Simulation summary

crystal	case	functional	remark	energy of the transition state relative to the gas-phase reactant [eV]
RhCl(PF3)2* → RhCl(PF3)* + PF3* on NH-precovered Rh(211) (7.9 NH/nm²)	simulation cell of 1.78 nm² in the surface plane	rev-vdW-DF2	this method missed its lab check on clean surfaces' barriers; the saddle has no imaginary mode on a rigid slab; the top lies below the separated reactants or products	-2.49